wurtzite ZnO in P63mc, complex of a vacancy on the Zn sublattice and Sn on the Zn site, charge +2, spin 1, about Cs symmetry, nucleus: Sn with 5 O at 1.93 to 2.33 Å, part of the defect, 4.42 Å from the atom with the most spin by PBEsol on HSE06 geometries (remark: the isotropic part lacks core polarization) => isotropic component of the tin-119 hyperfine tensor 12.0 MHz, anisotropic ¹¹⁹Sn hyperfine coupling constant b (A∥ = a + 2b) -0.15 MHz